rev-vdW-DF2 run on yttrium orthoniobate (space group P2₁), under biaxial strain of -1% in the (001) plane finished: reciprocal of the direction-averaged inverse hole effective mass = 1.706 m_0
GGA-PBEsol run on GaN₃ScY (space group P3m1), in the YScInN₃ lattice finished: reciprocal of the direction-averaged inverse hole effective mass = 0.586 m_0
GGA-PBEsol run on BaFe2TiO6 (space group R3), +2% uniaxial strain along [0001] finished: reciprocal of the direction-averaged inverse hole effective mass = 1.618 m_0, maximum local spin moment = 3.626 μB, strain energy = 2.320 meV/atom, applied uniaxial stress (σ > 0 for tension) = 3.416 GPa
GGA-PBE run on Pb₄SSe₂Te (space group R3m), under biaxial strain of -0.5% in the (0001) plane finished: reciprocal of the direction-averaged inverse hole effective mass = 0.137 m_0, strain energy = 0.343 meV/atom, half-trace of the in-plane stress tensor (compression negative) = -0.346 GPa
r2SCAN+rVV10 run on Na₂NbO₆Ta (space group P4/mmm) (remark: doubtful) finished: reciprocal of the direction-averaged inverse hole effective mass = 1.619 m_0
PW91 run on O₆PbSrTi₂ (space group P4mm) finished: reciprocal of the direction-averaged inverse hole effective mass = 1.516 m_0
mBJ run on BaO₉Sr₂Ti₃ (space group P3̄m1), under biaxial strain of +1% in the (0001) plane finished: reciprocal of the direction-averaged inverse hole effective mass = 1.415 m_0
WC run on Cs2CdHgCl6 (space group Fm-3m) (remark: doubtful) finished: reciprocal of the direction-averaged inverse hole effective mass = 0.516 m_0